ωB97X-D3(BJ) run on pre-reaction complex of the gas-phase ligand exchange Ga(C2H5)F2 + Zn(C2H5)2 → Ga(C2H5)2F + Zn(C2H5)F, total electron spin 0 finished: distance between the Zn and F atoms that become bonded in the reaction = 2.58 Å, Zn-F Mayer bond order (bond formed by the reaction) = 0.08